Calculated properties

When an O vacancy with added 2 F near the interface of amorphous SiO2 on amorphous InGaZnO4 (0.7 Å into the amorphous InGaZnO4 from interface 2) is calculated with HISS (remark: one site in one model; a lower structure may be missing; not checked against measurements), the ΔE of the passivation reaction with F2 molecules as reference, EF = midgap of a-InGaZnO4 (ΔE < 0 exothermic) is -5.22 eV and the passivation reaction energy (negative if exothermic) from 2 HF, releasing H2, Fermi level at mid-gap of amorphous InGaZnO4 is 0.86 eV.
When C_O + F near the interface of amorphous Al2O3 on amorphous InGaZnO4 (2.8 Å into the amorphous InGaZnO4 from interface 1) is calculated with DFT-HSE06 (remark: one site in one model; includes a wider rearrangement of the stack; an unsure charge correction; not checked against measurements), the ΔE of the passivation reaction with F2 molecules as reference, EF = midgap of a-InGaZnO4 (ΔE < 0 exothermic) is -2.97 eV and the reaction energy of passivation by HF with release of 1/2 H2, Fermi level at midgap of amorphous InGaZnO4 (negative = exothermic) is -0.06 eV.
When an O vacancy with added 2 F near the interface of amorphous HfO2 on amorphous InGaZnO4 (6.3 Å into the amorphous InGaZnO4 from interface 1) is calculated with HISS (remark: one site in one model; a nearby site is lower; a lower state of another sort isn't counted; a lower structure may be missing; not checked against measurements), the ΔE of the passivation reaction with F2 molecules as reference, EF = midgap of a-InGaZnO4 (ΔE < 0 exothermic) is -5.37 eV and the passivation reaction energy (negative if exothermic) from 2 HF, releasing H2, Fermi level at mid-gap of amorphous InGaZnO4 is 0.71 eV.
We ran HISS on near-interfacial V_O defect with one F atom added, a-Al2O3 on a-In3GaZn2O8 (1.3 Å into the amorphous Al2O3 from interface 1) (remark: one site in one model; a nearby site is lower; a lower state of another sort isn't counted; a lower structure may be missing; not checked against measurements) and found that its ΔE of the passivation reaction with F2 molecules as reference, EF = midgap of a-In3GaZn2O8 (ΔE < 0 exothermic) is -4.14 eV and its reaction energy of passivation by HF with release of 1/2 H2, Fermi level at midgap of amorphous In3GaZn2O8 (negative = exothermic) is -1.10 eV.
When a C dangling bond (backed by three Si) with added F near the interface of SiO2 on the polar faces of 4H-SiC (model 3) (0.9 Å into the 4H-SiC from interface 2, the C face, (000-1), of 4H-SiC against SiO2) is calculated with HISS (remark: one site in one model; the site was built around H, so may be tight; a lower structure may be missing; not checked against measurements), the passivation energy (negative if exothermic) relative to molecular F2, for EF at the 4H-SiC mid-gap is -3.36 eV and the passivation reaction energy (negative if exothermic) from HF, releasing 1/2 H2 (Fermi level at mid-gap of 4H-SiC) is -0.32 eV.
When an O vacancy plus 2 extra F atoms near the interface between (001)-oriented bixbyite In2O3 and an amorphous Al2O3 overlayer (7.3 Å into the bixbyite In2O3 from interface 1) is calculated with DFT-r2SCAN (remark: one site in one model; not checked against measurements), the ΔE_rxn of passivation at EF = (Ec + Ev)/2 of bixbyite In2O3 (reference: F2 molecules, negative = exothermic) is -5.91 eV and the passivation reaction energy (negative if exothermic) from 2 HF, releasing H2 (Fermi level at mid-gap of bixbyite In2O3) is -0.28 eV.
When near-interfacial V_O defect with one F atom added, a-HfO2 on a-In3GaZn2O8 (2.0 Å into the amorphous HfO2 from interface 1) is calculated with HISS (remark: one site in one model; a lower structure may be missing; not checked against measurements), the ΔE of the passivation reaction with F2 molecules as reference, EF = midgap of a-In3GaZn2O8 (ΔE < 0 exothermic) is -2.69 eV and the reaction energy of passivation by HF with release of 1/2 H2, Fermi level at midgap of amorphous In3GaZn2O8 (negative = exothermic) is 0.35 eV.
When an As dangling bond (backed by one Al, one Ga and one In) with added F near the interface of Al2O3 on As-terminated In0.5Ga0.5As(001) (1.1 Å into the In0.5Ga0.5As from interface 1, the upper As-terminated (001) face of In0.5Ga0.5As against Al2O3) is calculated with DFT-HSE06 (remark: one site in one model; the site was built around H, so may be tight; a lower structure may be missing; the passivant doesn't stay bonded at the defect; the defect moves or rebonds away from this site; not checked against measurements), the final-minus-initial energy of the passivation reaction, exchanging atoms with molecular F2, at EF = Ev + Eg/2 of In0.5Ga0.5As is -4.29 eV and the passivation reaction energy (negative if exothermic) from HF, releasing 1/2 H2 (Fermi level at mid-gap of In0.5Ga0.5As) is -1.38 eV.